First-principles data

According to DD-PBE0 on HSE06 geometries, lithium substituting for magnesium paired with a vacancy on the oxygen sublattice (Li_Mg–V_O) in MgO (Fm-3m) (0 charge state, total spin 1/2, approximate point group C_4v) has a net spin on all the Li atoms of 0.08 electrons, a net spin on all the Mg atoms of 0.69 electrons and a net spin on all the O atoms of 0.23 electrons.